Computed values

[r2SCAN] Mg₂GaCrN₄ in Pmn2₁: K0 = 156 GPa
[r2SCAN] Nb₁₃In₂ in P-1: K0 = 161 GPa
[r2SCAN] SrRhGeSi₂ in I4mm: K0 = 99 GPa
[r2SCAN] Tb2Ru2O7 in Fd-3m: K0 = 212 GPa
[r²SCAN+rVV10] Sn3F8 in P21/c: K0 = 32 GPa
[r2SCAN] Mg₂Co₃Sn in R-3m: K0 = 104 GPa
[r2SCAN] BaEr₂Si₃O₁₀ in P2₁/m: K0 = 106 GPa
[r2SCAN] Mo3FeNiN in P213: K0 = 270 GPa
[r2SCAN] MgZnPdF₆ in P-31c: K0 = 98 GPa
[r2SCAN] La₄Ir₃Ge in Pmm2: K0 = 86 GPa
[r²SCAN+U] Na3Co2SbO6 in C2/m: K0 = 113 GPa
[r²SCAN+rVV10] CuMgInTe₃ in Cm: K0 = 46 GPa